Calculated properties

Crystal, Space group, Theory, Result, measured
KAg2Te2, P21/m, r2SCAN+rVV10, crystallographic density Dx 6.09 g/cm³; energy relative to competing phases 33 meV per atom; cohesion energy 2.91 eV/atom; total density of states (TDOS) at EF 0.13 per eV per atom, -
Ca3Ga4, Immm, DFT (r2SCAN), crystallographic density Dx 3.83 g/cm³; energy relative to competing phases 12 meV per atom; cohesion energy 3.07 eV/atom; total density of states (TDOS) at EF 0.53 per eV per atom, -
Pt5ZnAs, P4/mmm, DFT (r2SCAN), crystallographic density Dx 16.89 g/cm³; energy relative to competing phases -3 meV per atom; cohesion energy 5.03 eV/atom; total density of states (TDOS) at EF 0.46 per eV per atom, -
OsIn31P32, P-43m, r2SCANh, crystallographic density Dx 4.81 g/cm³; energy relative to competing phases 47 meV per atom, -
monoclinic LuAM, -, DFT (r2SCAN), crystallographic density Dx 7.70 g/cm³; energy relative to competing phases 41 meV per atom; cohesion energy 7.00 eV/atom, -
CdBeSe2, Pna21, DFT (r2SCAN), crystallographic density Dx 5.22 g/cm³; energy relative to competing phases 25 meV per atom; cohesion energy 3.31 eV/atom, -
Cs2Zn3S4, Ibam, DFT (r2SCAN), crystallographic density Dx 4.23 g/cm³; energy relative to competing phases -35 meV per atom; cohesion energy 3.13 eV/atom, "density 4.22 g/cm³ (Cs2Mn3S4 type, directly measured density)"
scandium tellurate, P42/mnm, DFT (r2SCAN), crystallographic density Dx 4.90 g/cm³; energy relative to competing phases 11 meV per atom; cohesion energy 5.73 eV/atom, -
Y2Sc2Ga2O, I4/mmm, r2SCAN+rVV10, crystallographic density Dx 5.00 g/cm³; energy relative to competing phases -66 meV per atom; cohesion energy 5.20 eV/atom; total density of states (TDOS) at EF 0.22 per eV per atom, -
sodium zirconate, C2/m, DFT (r2SCAN), crystallographic density Dx 4.13 g/cm³; energy relative to competing phases -162 meV per atom; cohesion energy 5.54 eV/atom, Na2ZrO3 (C2/c): density 4 g/cm³
Li24Mn3SnCl32, I4/mmm, r2SCAN+U, crystallographic density Dx 2.37 g/cm³; energy relative to competing phases 18 meV per atom, -
FeNiSb4, P21/c, DFT (r2SCAN), crystallographic density Dx 7.97 g/cm³; energy relative to competing phases 52 meV per atom; cohesion energy 3.30 eV/atom; total density of states (TDOS) at EF 0.24 per eV per atom, "Fe0.5Ni0.5Sb2 (alloy, loellingite, Pnnm): density 8.12 g/cm³"
Li4MnW3O12, P1, r2SCAN+U, crystallographic density Dx 6.62 g/cm³; energy relative to competing phases 32 meV per atom, -
WRh3, P63/mmc, DFT (r2SCAN), crystallographic density Dx 14.56 g/cm³; energy relative to competing phases -47 meV per atom; cohesion energy 6.35 eV/atom; total density of states (TDOS) at EF 0.77 per eV per atom, -
Mg2HgCdSe4, P-4m2, r2SCAN+rVV10, crystallographic density Dx 5.14 g/cm³; energy relative to competing phases 22 meV per atom; cohesion energy 3.02 eV/atom, -
Ni2ZnSn, Fm-3m, DFT (r2SCAN), crystallographic density Dx 9.33 g/cm³; energy relative to competing phases 74 meV per atom; cohesion energy 3.67 eV/atom; total density of states (TDOS) at EF 0.42 per eV per atom, -
SrNi2Pt3, P6/mmm, DFT (r2SCAN), crystallographic density Dx 12.94 g/cm³; energy relative to competing phases 23 meV per atom; cohesion energy 5.20 eV/atom; total density of states (TDOS) at EF 0.59 per eV per atom, -
CsLaZnTe3, Cmcm, DFT (r2SCAN), crystallographic density Dx 5.01 g/cm³; energy relative to competing phases -5 meV per atom; cohesion energy 3.52 eV/atom, "density 5.248 g/cm³ (orthorhombic, 153 K, calculated from X-ray cell)"
SrNiGa3, I4mm, DFT (r2SCAN), crystallographic density Dx 6.17 g/cm³; energy relative to competing phases 69 meV per atom; cohesion energy 3.45 eV/atom; total density of states (TDOS) at EF 0.48 per eV per atom, -
Ga2AlN3, Cmc21, r2SCAN+rVV10, crystallographic density Dx 5.24 g/cm³; energy relative to competing phases 1 meV per atom; cohesion energy 5.05 eV/atom, -
Ba2Mg16Ga, C2/m, DFT (r2SCAN), crystallographic density Dx 2.48 g/cm³; energy relative to competing phases 9 meV per atom; cohesion energy 1.90 eV/atom; total density of states (TDOS) at EF 0.45 per eV per atom, -
MoBe8Sn4Si3P16, I-4, DFT (r2SCAN), crystallographic density Dx 3.44 g/cm³; energy relative to competing phases 84 meV per atom; cohesion energy 3.96 eV/atom, -
Ag3SeF2, Immm, r2SCAN+rVV10, crystallographic density Dx 7.44 g/cm³; energy relative to competing phases -6 meV per atom; cohesion energy 3.18 eV/atom; total density of states (TDOS) at EF 0.24 per eV per atom, -
MgPd14Pt, P4/mmm, DFT (r2SCAN), crystallographic density Dx 11.82 g/cm³; energy relative to competing phases 9 meV per atom; cohesion energy 4.19 eV/atom; total density of states (TDOS) at EF 1.22 per eV per atom, -